DFT results

Within r2SCAN meta-GGA, CaLa2ZrO6 (Ibca) is found to have a volume of 16.1 Å³ per atom.